Simulation summary

We ran DFT-HSE06 on an Y2CuO4(111) slab (Cmce) (top layer 2 O, then 2 Y, from the bulk band edges) and found that its E_vac − E_VBM is 6.2 eV.